Computed values

compound	space group	system	method	remark	result
Ba3Cd2As4	C2/m, monoclinic	structure optimized with r2SCAN, axes chosen so that a > c > b	r²SCAN + Boltzmann transport with a constant mean free path	this method missed its lab check; without dispersion, so weakly bound layers or chains may lie too far apart; its Fermi surface is small, so slight doping could change this greatly; it has a gap, or nearly one, in some functional, so may be no metal; a component's sign depends on the scattering that is assumed; the bands' parts of the mean Hall coefficient nearly cancel, so unequal scattering could change even its sign; so anisotropic that a polycrystal's value can lie far from the mean	orientationally averaged weak-field ordinary Hall coefficient at 295 K 39.2 ×10⁻¹⁰ m³/C
neighbouring Al_B + V_N pair in unsupported monolayer h-BN	-	-	HSE06 hybrid DFT	a lower bound, as the guest's own compounds aren't counted; not checked against measurements	E^f(q = 0) at the B-rich limit, Al chemical potential set by bulk fcc Al 4.91 eV; E^f(q = 0) at the N-rich limit, Al chemical potential set by bulk fcc Al 4.91 eV
amorphous InGaZnO4 with a low mass density of 5.53 g cm⁻³	-	O atom (neighbours Zn at 1.85 Å (which has 3 O), Ga at 1.91 Å (4 O), In at 2.21 Å (6 O), In at 2.41 Å (6 O); 2.69 Å from the defect) at interstitial H (charge 0; as H on metal; nearest metals Zn at 1.8 Å, Zn at 1.8 Å, Zn at 2.8 Å, Ga at 3.1 Å and Ga at 3.1 Å)	HSE06 on r²SCAN geometries	a learned potential made the glass; the structure isn't a minimum in HSE06; this form is never the stable one in HSE06	¹⁷O isotropic hyperfine coupling constant -12.6 MHz; principal ¹⁷O hyperfine coupling constant of smallest magnitude -2.2 MHz; ¹⁷O hyperfine tensor eigenvalue of second-largest magnitude -2.3 MHz; ¹⁷O hyperfine coupling A_zz (largest-magnitude principal value) -33.2 MHz
gas-phase ion-pair formation e⁻ + RhMeCl2 → RhMeCl⁺ + Cl⁻ + e⁻	-	-	PBE0-D3(BJ)//ωB97X-D3(BJ)	not checked against measurements; a ground state's spin is unsure	0 K thermochemical threshold energy 8.14 eV
reaction WH2Cl4(g) → WH2Cl3(g) + Cl(g)	-	-	PBE0-D3(BJ)//ωB97X-D3(BJ)	not checked against measurements; a structure keeps a stray imaginary mode	bond dissociation energy (BDE) at 0 K 2.73 eV
transition state (TS) of SiCl3(CH2CH2CH3)(g) + cyclo[OSiH2OSiH2OSiH2](g) → SiCl2(CH2CH2CH3)(OSiH2OSiH2OSiH2Cl)(g)	-	singlet path; second reactant: a molecular model of a siloxane ring of three Si; surface modeled: silica	ωB97X-D3(BJ)	-	breaking Si–Cl bond length 2.99 Å; Si-Cl Mayer bond order (breaking bond) 0.14; breaking Si–O bond length 2.00 Å; Si-O Mayer bond order (breaking bond) 0.48; d(Si–O) of the forming bond 1.70 Å; Mayer bond order of the forming Si-O bond 0.93
amorphous Al2O3 with 7.2 OH per nm²	-	reaction EtOH → OEt* + H* (by O-H scission; EtOH = ethanol), 1.11 nm² cell	r²SCAN+rVV10	one patch of a glass that a learned potential made; the slab has a lower form	Bader partial charge on the reacting Al atom in the transition-state structure 2.60 e; Bader partial charge on the reacting H atom in the transition-state structure 0.64 e
gaseous V(OiPr)2⁻	-	triplet, anion of: diisopropoxovanadium	ωB97X-D3(BJ)	-	Hirshfeld partial charge on vanadium -0.18 e; Hirshfeld charge on each isopropoxo ligand -0.41 e; Hirshfeld spin population on the V atom 2.09; Hirshfeld spin population on each isopropoxo ligand -0.04
gas-phase reaction SnMe3(NEt2) → SnMe3 + NEt2	-	-	a collision-limit estimate on PBE0-D3(BJ)	not checked against measurements	log10 of an upper bound on the high-pressure rate constant in s⁻¹ at 200 °C -7.8; log10 of an upper bound on the high-pressure rate constant in s⁻¹ at 300 °C -3.1; log10 of an upper bound on the high-pressure rate constant in s⁻¹ at 400 °C 0.3
α-quartz SiO2(0001) with 9.7 geminal silanols per nm²	-	etch step (*O)2SiF2 + HBr(g) → (*O)SiBrF2 + *OH (HBr breaking the Si-O back bond), 1.44 nm² cell	r²SCAN+rVV10	not checked against measurements	pre-reaction adsorption energy (negative = favorable) -0.53 eV; reaction energy from separated reactants to product 0.66 eV; reaction energy E_rxn of product formation at the best site located, referenced to infinitely separated reactants 0.27 eV
NH adsorbed on the bare (0001) facet of Ru	-	undissociated, 0.99 molecules/nm²	r²SCAN+rVV10	-	surface distortion energy 0.28 eV; adsorbate strain energy (distortion/interaction analysis) 0.01 eV; adsorbate-surface interaction energy E_int at the adsorbed geometry -5.57 eV; non-local van der Waals contribution to the adsorption energy -0.16 eV; zero-point energy change upon adsorption (ΔZPE) 0.19 eV; harmonic wavenumber of the highest-frequency adsorbate mode 3456 cm-1
gas-phase DEA channel Ru(CO)3(N2) + e⁻ → Ru(CO)3⁻ + N2	-	-	PBE0-D3(BJ)//ωB97X-D3(BJ)	not checked against measurements	0 K thermochemical threshold energy -0.88 eV
third transition state in the aqueous cleavage of the Si-O bond of Si(OH)3-OSn(OH)3 (a cluster model of a silicate of Sn) by H3PO4	-	3 further explicit waters, etchant at 1 mol/L, associative path; at this point: H transfer	ωB97M-V/SMD//B3LYP-D4	-	WBI(Si–O_leaving) 0.64; central Si atomic charge (IAO) 1.87 e; IAO charge on the leaving O -0.93 e
CuAl2	I4/mcm, tetragonal	copper vacancy (V_Cu)	RPBE + transition-state theory with r²SCAN vibrations	the same calculation in r2SCAN missed its lab check on diffusion in compounds	log10 D_d ∥ c (defect diffusivity in cm²/s, T = 300 °C) -7.7
Si	-	silicon interstitial (Si_i), charge +1, spin 1/2, about C3v symmetry, nucleus: Si with 4 Si at 2.35 to 2.39 Å, 5.19 Å from the atom with the most spin	HSE06 hybrid DFT	this charge is never the stable one; rough, as it's sensitive to the k-mesh; the isotropic part lacks core polarization	isotropic hyperfine constant a(²⁹Si) -10.5 MHz; anisotropic HF interaction constant b for ²⁹Si (defined by A∥ = a + 2b) -1.74 MHz
reaction of an adsorbed oxygen atom with NH2* to produce surface-bound NH and OH species on the Si-terminated C49-TiSi2(021) facet (unit cell with a < c < b)	-	-	harmonic transition-state theory on rev-vdW-DF2	this method missed its lab check on barriers	common logarithm of the rate constant of the forward reaction in s⁻¹ per site, at 200 °C and unit coverages 5.3; common logarithm of the rate constant of the forward reaction in s⁻¹ per site, at 300 °C and unit coverages 6.6; common logarithm of the rate constant of the forward reaction in s⁻¹ per site, at 400 °C and unit coverages 7.5; log10 of the site-normalized backward rate constant in s⁻¹ at unit coverages, 300 °C 10.6